Computed values

Crystal, Theory, Remark, Mass per unit volume [g/cc], Modulus of elasticity [GPa], Average coordination number Z, Mean bond length ⟨d⟩ [Å], Formation energy relative to the pure elements [eV/atom]
"amorphous silicon-arsenic-selenium-sulfur (6 at.% Si, 28 at.% As, 45 at.% Se and 21 at.% S)", r²SCAN+rVV10, a learned potential made the glass, 3.758, 12.6, 2.40, 2.340, -0.119
"amorphous germanium-arsenic-sulfur (27 at.% Ge, 34 at.% As and 39 at.% S)", r²SCAN+rVV10, a learned potential made the glass, 3.748, 27.1, 2.86, 2.358, -0.101